crystal	system	method	Ag-C distance to the leaving ligand in the reactant [Å]	total Wiberg-Mayer bond order to the leaving ligand	relaxed force constant of the bond that breaks [N/m]	Bader charge on the leaving ligand in the reactant [e]	electronic dissociation energy to unrelaxed fragments [kJ/mol]
gas-phase reaction AgCl(CO) → AgCl + CO	-	PBE0-D3(BJ)	1.989	0.55	164	0.05	120
the gas-phase reaction AgCl(CNMe) → AgCl + CNMe	CNMe: methyl isocyanide	PBE0-D3(BJ)	2.009	0.51	166	0.14	169